intermetallic La3Cu (Pnma) was studied in HSE, where its bulk modulus B0 equals 32 GPa.
Within rSCAN, the (001) surface of YAgSe2 (P-421m) (4.3 Å film) is found to have an electron affinity (EA) of 3.5 eV.
A hafnium-for-titanium substitution in intermetallic Ti2PdAl8 (P4/mmm) (1 out of 8) was studied in r2SCAN+SOC, where its substitution energy equals 0.0 eV.
Within r²SCAN, a neutral arsenic-on-antimony antisite defect (site 1 of 4) in ordered GaAs0.125Sb0.875 (Amm2) (calculated in a cell of 32 atoms) is found to have an average nearest-neighbor outward relaxation at the defect site of -0.132 Å and a maximum atomic displacement in the host lattice of 0.145 Å.